| compound | symmetry | case | functional | mean Na–Te distance over 3 neighbors of the defect Na atom in a 64-site cell with one k-point [Å] |
|---|---|---|---|---|
| zincblende CdTe | F-43m, No. 216 | Ag(Cd)-Na(Cd) pair, charge 0, Cs symmetry | PBEsol at r²SCAN's lattice | 3.130 |